Calculated properties

C on N's site in h-BN [P63/mmc] (at the measured lattice, charge -1, atom: B with 1 C at 1.46 Å and 2 N at 1.47 Å, 1.5 Å from the defect) was studied in PBEsol ΔSCF on r²SCAN geometries (remark: such values missed their lab check, which had only other elements), where its core-level B 1s binding-energy shift (relative to the perfect crystal) equals -2.74 eV.
Within r²SCAN ΔSCF on r²SCAN+rVV10 geometries, a B atom (in B2H6; bonded to 4 H) of reacted B2H6 (rearranged) on ($\bar{1}$11)-oriented monoclinic HfO$_{2}$ after surface hydroxylation (2.3 × 10¹⁴ terminal and 2.3 × 10¹⁴ bridging OH groups/cm²) (adsorption density 0.76 nm⁻²) (remark: not checked against measurements; other products may be lower) is found to have a core-level B 1s binding-energy shift (relative to B bonded to 4 H and B in gaseous B2H6) of -2.98 eV, an initial-state part of the B 1s shift (relative to B bonded to 4 H and B in gaseous B2H6) of -1.02 eV and a final-state (screening) part of the B 1s shift (relative to B bonded to 4 H and B in gaseous B2H6) of -1.96 eV.